DFT results

## Sn5Ge2Si9 [P1], neutral Sn vacancy (site 5 of 5), 32-atom cell, from the pure elements
DFT-PBEsol results
defect formation energy: 0.94 eV